{"compound": "AuTm", "space_group": "Pm-3m, No. 221", "method": "PBE", "remark": "doubtful: the average over energy may be far from the value at the Fermi level itself, and can even change the other way", "electronic density of states near the Fermi level (within about 0.2 eV) [states/eV per atom]": 4.111, "avg. Fermi velocity v_F [10⁵ m/s]": 1.170, "spin polarization near the Fermi level [%]": -84.57}